{"compound": "Al", "space_group": "No. 157", "system": "neutral single vacancy (VAl) (site 3 of 4), 54-atom cell, from the pure elements", "method": "HSEsol", "remark": "doubtful: it includes the strain energy of another functional's geometry", "formation energy [eV]": 0.76}
{"compound": "Cd₂SSe", "space_group": "No. 2", "system": "neutral vacancy on the Cd sublattice (VCd) (next to 2 S and 4 Se), 36-atom cell, from the pure elements", "method": "r2SCAN+D4+SOC", "remark": "doubtful: it includes the strain energy of another functional's geometry", "formation energy [eV]": 2.74}
{"compound": "Hf₂Ni₃CuAl₂", "space_group": "No. 156", "system": "neutral antisite Al on the Ni sublattice (AlNi) (next to 3 Al, 4 Hf and 4 Ni), 32-atom cell, from the pure elements", "method": "PBEsol", "formation energy [eV]": 0.68}
{"compound": "Ca₂AgZn₅", "space_group": "No. 11", "system": "neutral vacancy on the Zn sublattice (VZn) (8-fold site), 32-atom cell, from the pure elements", "method": "r2SCAN+SOC", "formation energy [eV]": 1.10}
{"compound": "CaNiRuGe2", "space_group": "I-4m2", "system": "neutral Ni-on-Ge antisite, 25-atom cell, from the pure elements", "method": "r2SCAN+rVV10", "formation energy [eV]": 1.85}
{"compound": "Ca2Cu4GaSi3", "space_group": "P-4m2", "system": "neutral Si vacancy (4-fold site), 30-atom cell, from the pure elements", "method": "r2SCAN", "remark": "doubtful", "formation energy [eV]": 1.54}
{"compound": "Sc₂ZrPd₃", "space_group": "No. 123", "system": "neutral B interstitial defect (Bᵢ), 24-atom cell, from the pure elements", "method": "MACE-MPA-0 (machine-learned potential)", "formation energy [eV]": 0.00}
{"compound": "YMnGe", "space_group": "No. 62", "system": "neutral vacancy on the Y sublattice (VY), 24-atom cell, from the pure elements", "method": "PBEsol", "formation energy [eV]": 3.48}
{"compound": "Sr2CaPt6PdB2", "space_group": "P-1", "system": "neutral Sr vacancy, 36-atom cell, from the pure elements", "method": "HSE06", "remark": "doubtful: it includes the strain energy of another functional's geometry", "formation energy [eV]": 2.16}
{"compound": "La3NPBi", "space_group": "P21/m", "system": "neutral La vacancy (5-fold site), 24-atom cell, from the pure elements", "method": "r2SCAN+SOC", "remark": "doubtful: it includes the strain energy of another functional's geometry", "formation energy [eV]": 4.89}
{"compound": "CaAuAgIn", "space_group": "No. 216", "system": "neutral antisite Ag on the In sublattice (AgIn), 32-atom cell, from the pure elements", "method": "r2SCAN+SOC", "remark": "doubtful: it includes the strain energy of another functional's geometry", "formation energy [eV]": 0.56}
{"compound": "BaGaAl", "space_group": "P3m1", "system": "neutral Al vacancy, 54-atom cell, from the pure elements", "method": "r2SCAN+SOC", "remark": "doubtful: it includes the strain energy of another functional's geometry", "formation energy [eV]": 1.38}
{"compound": "AgGeAsO₅", "space_group": "No. 15", "system": "neutral vacancy on the Ag sublattice (VAg), 32-atom cell, from the pure elements", "method": "r2SCAN+rVV10", "formation energy [eV]": 1.00}
{"compound": "K2LiAs", "space_group": "Cmcm", "system": "neutral K vacancy, 32-atom cell, from the pure elements", "method": "GAM", "remark": "doubtful: it includes the strain energy of another functional's geometry", "formation energy [eV]": 0.77}
{"compound": "ZnSbI", "space_group": "No. 63", "system": "neutral Zn self-interstitial (Znᵢ), 30-atom cell, from the pure elements", "method": "LDA", "remark": "doubtful: it includes the strain energy of another functional's geometry", "formation energy [eV]": 1.33}
{"compound": "Zn13Al2", "space_group": "R-3m", "system": "neutral Al interstitial, 30-atom cell, Al-rich", "method": "PBEsol", "formation energy [eV]": 0.55}